First-principles data

Task: estimate the HSE06+rVV10 on r2SCAN+rVV10 geometries result for single Li atom on free-standing monolayer 1H-MoS2 with a single Mo vacancy (remark: the same calculation in r2SCAN+rVV10 missed its lab check).
Answer: binding energy at the global-minimum site with respect to the free atom, positive if bound 4.78 eV, energy at the penetration transition state, referenced to the free atom -4.11 eV, ΔE_min (ref. adatom on pristine sheet) -2.85 eV and transition-state energy for passing through the sheet, relative to an adatom on the pristine sheet -2.18 eV

Q: What does DFT-HSE06 give for a defect pair of N substituting for O and an O monovacancy in InGaZnO4 (indium gallium zinc oxide) in P2/m, monoclinic (Ga and Zn ordered in rows, charge 0, spin 1/2, on the O site with 2 Ga and 2 Zn at a mean 1.99 Å and the O site with 2 Ga and 2 Zn at a mean 2.03 Å, about C1 symmetry, nucleus: Ga with 4 O at 1.90 to 2.07 Å, with the most spin) (remark: this charge is never the stable one; the isotropic part lacks core polarization)?
A: The gallium-69 contact hyperfine constant is 1528 MHz and the dipolar hyperfine coupling T(⁶⁹Ga) (A∥ = A_iso + 2T) is 48.7 MHz.

Task: estimate the r2SCAN+rVV10 result for the reaction [C4H9S]* + Ru(tmm)(CO)3 → [C4H9S]Ru(tmm)(CO)2* + CO (Ru(tmm)(CO)3 = tricarbonyl(trimethylenemethane)ruthenium) at a full inhibitor layer of butanethiol (bound by BuSH + OH* → C4H9S* + H2O; 2.7 per nm²), less one molecule per cell, on a-TiO2 (4.1 OH/nm²) (lateral cell area: 1.46 nm²) (remark: not checked against measurements; from a constrained structure, not a true saddle; one patch of a glass that a learned potential made).
Answer: transition-state energy relative to the separated reactants 0.35 eV and transition-state energy relative to the adsorbed state 0.97 eV

Task: estimate the r2SCAN on r2SCAN+rVV10 geometries result for an F atom (bonded to 2 W of the surface) of reacted MoF6 (split into F4Mo (on W) and 2 × F (on W)) on clean W(110) (adsorption density 0.88 nm⁻²) (remark: other products may be lower).
Answer: ground-state QTAIM charge of F -0.72 e, final-state Bader charge of F, including the core-hole charge -0.05 e and adsorbate's uptake of Bader electrons in response to core ionisation (overstates the charge transfer) 0.40

Q: What does PBEsol on r2SCAN geometries give for glide on (111) with slip vector 1/2[1-10] in Al (aluminium) in Fm-3m, cubic (remark: not checked against measurements)?
A: The γ_usf with in-plane atomic positions held fixed and relaxation along the plane normal is 358 mJ/m².

Task: estimate the DFT-HSE06 result for Si substituting for Al in w-aluminium nitride (charge 0, spin 1/2, about Cs symmetry, nucleus: N with 4 Al at 1.87 to 1.88 Å, 3.52 Å from the atom with the most spin) (remark: this charge is never the stable one).
Answer: nitrogen-14 hyperfine interaction tensor eigenvalue closest to zero 23.5 MHz, nitrogen-14 hyperfine interaction tensor eigenvalue with the middle absolute value 23.6 MHz, principal ¹⁴N hyperfine coupling constant of largest magnitude 27.3 MHz and core contribution to A_iso(¹⁴N) -0.63 MHz

Q: What does detailed balance with unit sticking on optB88-vdW//rev-vdW-DF2 give for adsorbed AlClF2 on Al/Ir-terminated IrAl(110) (remark: the same calculation in rev-vdW-DF2 missed its lab check on binding energies)?
A: The log10 of the desorption rate constant in s⁻¹ at 200 °C is -6.3, the log10 of the desorption rate constant in s⁻¹ at 300 °C is -2.2 and the log10 of the desorption rate constant in s⁻¹ at 400 °C is 0.7.

Task: estimate the PBEsol ΔSCF on r2SCAN+rVV10 geometries result for a C atom (in C2H5; bonded to 2 H and C, and to Si of the surface) of reacted ZnEt2 (split into C2H5Zn (on N and Si) and C2H5 (on Si)) on pristine (0001) facet of β-phase Si3N4 (adsorption density 0.67 nm⁻²) (remark: its lab check passed, but had no case like this; the surface is metastable, as it has a lower form; other products may be lower).
Answer: C 1s XPS binding energy referred to the vacuum level of the surface before adsorption and calibrated to a single measured peak 289.13 eV